DFT results

W_3 cluster on the clean m-WO3(001) surface, without surface reaction by PBEsol (remark: the same calculation in r2SCAN+rVV10 missed its lab check; may include a change of the surface itself; an atom lies within the surface; rests on an intact structure that is metastable against reacting with the surface; the flat form may be barely stable, or a saddle; the flat form isn't level) -> energy of the heaped or upright form less the flat-lying form 0.35 eV